Computed values

ferroelectric Pca2_1 Hf0.5Zr0.5O2(111) film sandwiched between Ru(0001) electrodes under short-circuit conditions, 6 cation planes thick, ordered alloy, hcp Ru strained to fit the film, abrupt single-domain model, polarization counted from cubic fluorite, with 1/4 O removed for each outermost cation at its top interface, polarized toward the top interface
functional: PBEsol with a finer k-mesh on r2SCAN+rVV10 geometries
remark: the same calculation in HSE06 missed its lab check
n-type Schottky barrier with polarisation pointing away from the interface: 1.53 eV
Schottky barrier for electrons Φ_Bn (P toward the contact): 1.59 eV
hole SBH at the interface on the tail side of the polarization vector: 2.49 eV
hole SBH at the interface on the head side of the polarization vector: 2.43 eV